VTi3C4 (space group I4/mmm) / DFT-r2SCAN / density of states within about 0.2 eV of the Fermi level: 0.300 states/eV per atom
MgTaCu2 (space group Fm-3m) / DFT-PBEsol / density of states within about 0.2 eV of the Fermi level: 0.487 states/eV per atom / mean Fermi velocity: 4.846 10⁵ m/s / shear modulus (Hill average): 64.45 GPa / Young's modulus (Hill average): 168.1 GPa / elastic constant C11: 191.1 GPa / elastic constant C12: 118.8 GPa
ZrVCSi (space group P-3m1) / DFT-r2SCAN / density of states within about 0.2 eV of the Fermi level: 0.405 states/eV per atom
3R-niobium diselenide (space group R3m), ε_biax = +0.5% in the (0001) plane / LAK / density of states within about 0.2 eV of the Fermi level: 0.924 states/eV per atom / mean Fermi velocity: 2.283 10⁵ m/s